Q: What does r2SCAN+U give for Mn3P2O8 (No. 14)?
A: The electron mass parallel to the b-axis is 0.53 m_0, the me* at 9° from c is 0.54 m_0 and the me* at 9° from the (100) plane normal is 0.55 m_0.

Task: estimate the DFT-r2SCAN result for WO5Te (No. 9).
Answer: electron effective mass along c 1.0 m_0, electron mass parallel to the b-axis 4.3 m_0 and effective electron mass along a* 12 m_0

Task: estimate the r2SCAN+rVV10 result for C9H14N2O7 (P21).
Answer: me* along a 1.8 m_0 and electron mass parallel to the b-axis 7.8 m_0

Q: What does r2SCAN+U+rVV10 give for MnAgLiI4 (No. 82)?
A: The effective mass of conduction electrons within the a–b plane is 1.0 m_0 and the electron effective mass along c is 0.99 m_0.

Q: What does r2SCAN+rVV10 give for IrCsTe2 (No. 160)?
A: The effective mass of conduction electrons within the a–b plane is 0.30 m_0 and the electron effective mass along c is 0.58 m_0.

Task: estimate the r2SCAN+rVV10 result for CuLaSrSe3 (No. 62).
Answer: electron mass parallel to the b-axis 0.41 m_0, me* along a 1.0 m_0 and electron effective mass along c 1.0 m_0

Q: What does DFT-r2SCAN give for Na5Ho4Si4O16F (I-4)?
A: The effective mass of conduction electrons within the a–b plane is 0.50 m_0 and the electron effective mass along c is 0.53 m_0.

Task: estimate the r2SCAN+rVV10 result for C12H14CaN4O8 (No. 15).
Answer: electron effective mass at 5° from the a axis 17 m_0, electron mass parallel to the b-axis 36 m_0 and electron effective mass at 5° from c* 49 m_0

Q: What does DFT-r2SCAN give for UPdNaS3 (No. 63)?
A: The me* along a is 3.0 m_0, the electron mass parallel to the b-axis is 8.3 m_0 and the electron effective mass along c is 9.8 m_0.

Task: estimate the r2SCAN+U+rVV10 result for CrBiO4 (No. 14).
Answer: electron effective mass at 2° from the a axis 4.3 m_0, electron mass parallel to the b-axis 6.6 m_0 and electron effective mass at 2° from c* 13 m_0

Q: What does r2SCAN+rVV10 give for LuTa6Cl18 (R-3)?
A: The effective mass of conduction electrons within the a–b plane is 38 m_0 and the electron effective mass along c is 9.8 m_0.

Task: estimate the DFT-r2SCAN result for SnTiCa2Si2O10 (No. 2).
Answer: me* along a 1.8 m_0

Task: estimate the r2SCAN+rVV10 result for NdCeBr5 (No. 11).
Answer: electron mass parallel to the b-axis 5.1 m_0 and electron effective mass at 11° from the a axis 46 m_0

Task: estimate the DFT-r2SCAN result for GaRbO2 (No. 122).
Answer: effective mass of conduction electrons within the a–b plane 0.38 m_0 and electron effective mass along c 0.37 m_0

Q: What does r2SCAN+rVV10 give for BaAgCmTe3 (No. 63)?
A: The me* along a is 0.42 m_0, the electron mass parallel to the b-axis is 0.98 m_0 and the electron effective mass along c is 1.0 m_0.

Q: What does r2SCAN+rVV10 give for TcRbCsI6 (No. 149)?
A: The effective mass of conduction electrons within the a–b plane is 15 m_0 and the electron effective mass along c is 18 m_0.

Task: estimate the DFT-r2SCAN result for CuGaF6 (R-3).
Answer: effective mass of conduction electrons within the a–b plane 15 m_0

Task: estimate the r2SCAN+U+rVV10 result for NiCuCs2Cl6 (No. 139).
Answer: effective mass of conduction electrons within the a–b plane 2.6 m_0 and electron effective mass along c 27 m_0

Q: What does DFT-r2SCAN give for SrSiS3 (No. 12)?
A: The me* at 4° from the (100) plane normal is 0.59 m_0, the electron mass parallel to the b-axis is 0.72 m_0 and the me* at 4° from c is 0.90 m_0.

Q: What does r2SCAN+rVV10 give for Np2LiK3Te6 (No. 12)?
A: The me* along a is 44 m_0.

Q: What does DFT-r2SCAN give for Zn4KSb3O12 (No. 146)?
A: The effective mass of conduction electrons within the a–b plane is 0.30 m_0 and the electron effective mass along c is 0.29 m_0.

Q: What does DFT-r2SCAN give for KCsCl2F2 (No. 107)?
A: The effective mass of conduction electrons within the a–b plane is 5.5 m_0 and the electron effective mass along c is 1.4 m_0.

Task: estimate the r2SCAN+rVV10 result for FeFrSe2 (No. 15).
Answer: electron effective mass along c 2.1 m_0, effective electron mass along a* 9.3 m_0 and electron mass parallel to the b-axis 26 m_0

Q: What does DFT-r2SCAN give for Sc2Se3 (P-31c)?
A: The effective mass of conduction electrons within the a–b plane is 1.0 m_0 and the electron effective mass along c is 1.8 m_0.